| Formula | Symmetry | Case | Functional | Remark | Result |
|---|---|---|---|---|---|
| monoclinic SnPbSeTe | P2₁/m | 2 + 2 superlattice | DFT (PBEsol) | - | mass per unit volume 7.453 g/cm3; mean distance to the closest neighbouring atom 3.031 angstrom; a 8.738 angstrom; cell length b 4.372 angstrom; c-axis length 12.42 angstrom; ∠(a, c) of the conventional cell 90.07 degrees |
| SrScSi4 | I-4m2 | - | DFT (PBEsol) | - | ΔEf -0.38 eV atom⁻¹ |
| ZrS₂ | - | isolated sheet, two layers, turned 180°, S over a deeper S | r2SCAN meta-GGA | - | electron affinity χ 5.32 eV |
| tetragonal Sc₂TaNbRu₄ | P4/mmm | 1 + 1 superlattice | DFT (PBE) | doubtful: it includes the strain energy of another functional's geometry | ΔEf -0.55 eV atom⁻¹ |
| FeBr₂ | - | isolated sheet, two layers, parallel, Br over a deeper Br | DFT-LDA | - | density of states N(E) averaged over approximately EF ± 0.2 eV 1.254 states/eV per atom; spin polarisation near the Fermi level -100 %; highest spin magnetic moment among all atomic sites 3.330 μ_B |
| orthorhombic Sc₂TaNbRu₂Fe₂ | Pma2 | 2 + 2 superlattice | SevenNet-l3i5 (machine-learned potential) | - | compression modulus 144 GPa |
| monoclinic SnGeS₂ | Cm | - | GW (G0W0 from PBE) | - | calculated energy band gap 0.29 eV |
| GaSe | - | sheet, two layers, turned 180°, Se over a hollow | HSE06@PBE | - | electron affinity χ 3.69 eV |
| tetragonal BaSrHfZrO₆ | P4mm | 1 + 1 superlattice | SevenNet-l3i5 (machine-learned potential) | - | volume 14.8 A^3/atom |
| rhombohedral CsLuSe₂ | R3̄m | - | HSE06@PBE | - | calculated energy band gap 2.67 eV |
| CuAu-I AlGaAs₂ | - | - | MACE-MPA-0 (machine-learned potential) | - | volume 23.6 A^3/atom |
| Hf2ZrCB2 | P3m1 | - | DFT (PBE) | - | density of states N(E) averaged over approximately EF ± 0.4 eV 0.406 states/eV per atom |
| SnBiSbTe₄ | - | isolated sheet, two layers, parallel, Te over Sb | PW91 | - | electron affinity χ 4.35 eV |
| PtSe₂ | - | isolated sheet, two layers, turned 180°, Se over a deeper Se | DFT-LDA | doubtful | ionisation energy 5.11 eV |
| W3Mo | P42/mmc | - | optB86b-vdW | - | density of states N(E) averaged over approximately EF ± 0.4 eV 0.507 states/eV per atom |
| orthorhombic BaSrZr₂O₆ | Pmma | 2 + 2 superlattice | rigid-ion Morse (force field) | - | compression modulus 181 GPa |